{"formula": "AlSe", "sg": "P6₃/mmc, hexagonal", "xc": "rev-vdW-DF2", "net magnetic moment μ [μB per atom]": 0.0}
{"formula": "gamma-LiBO₂", "xc": "rev-vdW-DF2", "net magnetic moment μ [μB per atom]": 0.0}